Calculated properties

According to TM, In₅PS₃Sb₂ (Pmm2) has a 50th-percentile optical transition energy of 3.792 eV.

According to mBJ, NbO₈Sc₂Ta (P2) has a 50th-percentile optical transition energy of 8.163 eV.

According to r2SCAN+D3(BJ), a hafnium-on-zirconium substitution in Se₄TeZr (P2/m) (substitution level 1/4) has a 50th-percentile optical transition energy of 2.760 eV.

According to GGA-PBEsol, CoCr₂CuO₈ (C2/m) has a 50th-percentile optical transition energy of 1.510 eV.